DFT results

[r2SCAN+rVV10] Co₂P₂S₃Se₃ in R3: calculated density = 4.486 g/cm^3, avg. NN distance rNN = 2.221 Å, unit-cell parameter a = 5.973 Å, c-axis lattice parameter = 18.43 Å, average distance from the Co site to its 6 nearest neighbors = 2.349 Å
[DFT (PBEsol)] Fe2GeS4 in Fd-3m, -0.8% biaxial strain in the (001) plane: calculated density = 4.702 g/cm^3, avg. NN distance rNN = 2.257 Å, d_min(S–first shell) = 2.238 Å, maximum first-shell S–neighbour separation r_max = 2.374 Å, out-of-plane strain normal to (001) = 0.765 %
[DFT (PBEsol)] cubic perovskite NbBaO₃ in Pm3̄m, (001) plane strained biaxially by -1%: calculated density = 6.904 g/cm^3, avg. NN distance rNN = 2.193 Å, d_min(Nb–first shell) = 2.019 Å, maximum first-shell Nb–neighbour separation r_max = 2.052 Å, out-of-plane strain normal to (001) = 0.601 %
[DFT (PBEsol)] Pt₂GeSi₂ in I4/mmm: calculated density = 10.65 g/cm^3, avg. NN distance rNN = 2.498 Å, unit-cell parameter a = 3.972 Å, c-axis lattice parameter = 10.25 Å, average distance from the Pt site to its 4 nearest neighbors = 2.441 Å
[DFT (PBEsol)] Ga₅P₂As₂Sb in I4̄m2: calculated density = 4.997 g/cm^3, avg. NN distance rNN = 2.428 Å, unit-cell parameter a = 4.005 Å, c-axis lattice parameter = 28.27 Å, average distance from the Ga site to its 4 nearest neighbors = 2.453 Å
[DFT (PBEsol)] Hg₅S₂Se₂Te in C222: calculated density = 7.852 g/cm^3, avg. NN distance rNN = 2.625 Å, unit-cell parameter a = 6.124 Å, b-axis length = 30.49 Å, c-axis lattice parameter = 6.128 Å
[DFT (PBEsol)] Ga₄AsN₃ in P4̄3m: calculated density = 5.946 g/cm^3, avg. NN distance rNN = 2.053 Å, unit-cell parameter a = 4.799 Å, average distance from the Ga site to its 3 nearest neighbors = 2.022 Å
[DFT (PBE)] B1 aluminum nitride: calculated density = 4.022 g/cm^3, avg. NN distance rNN = 2.038 Å, unit-cell parameter a = 4.076 Å, average distance from the Al site to its 6 nearest neighbors = 2.038 Å; vs experiment: a = 4.045 Å (rock-salt (B1), X-ray powder diffraction); AlN (wurtzite, P63mc): density = 3.26 g/cm³ (300 K)
[DFT (PBE)] B2 CoGa in Pm-3m, -1.2% uniaxial strain along [110]: calculated density = 8.952 g/cm^3, avg. NN distance rNN = 2.488 Å, d_min(Ga–first shell) = 2.488 Å, maximum first-shell Ga–neighbour separation r_max = 2.499 Å, mean lateral strain ε_lat = 0.483 %
[rev-vdW-DF2] MoReTe₄ in P6̄m2: calculated density = 8.583 g/cm^3, avg. NN distance rNN = 2.718 Å, unit-cell parameter a = 3.594 Å, c-axis lattice parameter = 13.71 Å, average distance from the Re site to its 6 nearest neighbors = 2.694 Å
[DFT (PBE)] ordered In₀.₈Ga₀.₂As in I4̄m2: calculated density = 5.286 g/cm^3, avg. NN distance rNN = 2.630 Å, unit-cell parameter a = 4.314 Å, c-axis lattice parameter = 30.50 Å, average distance from the As site to its 4 nearest neighbors = 2.643 Å
[DFT (PBE)] AuCuCl2 in P4/mmm (remark: doubtful): calculated density = 5.277 g/cm^3, avg. NN distance rNN = 2.304 Å, unit-cell parameter a = 4.757 Å, c-axis lattice parameter = 4.609 Å, average distance from the Au site to its 6 nearest neighbors = 3.011 Å
[DFT (PBEsol)] ordered Ta₀.₅Nb₀.₅N in Fdd2: calculated density = 12.00 g/cm^3, avg. NN distance rNN = 2.187 Å, unit-cell parameter a = 10.23 Å, b-axis length = 11.07 Å, c-axis lattice parameter = 5.904 Å
[DFT (PBE)] V₅TaN₆ in P6̄m2: calculated density = 7.894 g/cm^3, avg. NN distance rNN = 2.093 Å, unit-cell parameter a = 2.794 Å, c-axis lattice parameter = 16.17 Å, average distance from the V site to its 6 nearest neighbors = 2.085 Å
[DFT (PBEsol)] TiLaNS₂ in I2₁2₁2₁: calculated density = 5.032 g/cm^3, avg. NN distance rNN = 2.306 Å, unit-cell parameter a = 6.086 Å, b-axis length = 6.163 Å, c-axis lattice parameter = 9.321 Å, average distance from the S site to its 2 nearest neighbors = 2.473 Å
[DFT (PBE)] Ta3O2 in Aem2: calculated density = 13.17 g/cm^3, avg. NN distance rNN = 2.192 Å, unit-cell parameter a = 6.898 Å, b-axis length = 15.64 Å, c-axis lattice parameter = 5.373 Å, mean radius of the first coordination shell around the oxygen site = 2.186 Å